First-principles data

ωB97X-D3(BJ) predicts that gaseous La(NH2)3⁻ (doublet, anion of: triamidolanthanum) has a La–N distance (center to ligand) of 2.351 Å and an angle subtended at La by two N atoms of 110 degrees.

PBE0-D3(BJ) gives gaseous La(NHMe)3 an interatomic distance between the central lanthanum atom and the nitrogen atom of the ligand of 2.270 Å, an intrinsic atomic orbital charge on the central La of 1.13 e and a Bader charge of the central La atom of 2.02 e.

ωB97X-D3(BJ) predicts that gaseous La(iPr-fmd)⁻ (doublet, anion of: (N,N'-diisopropylformamidinato)lanthanum) has a La–N distance (center to ligand) of 2.537 Å and an angle subtended at La by two N atoms of 53 degrees.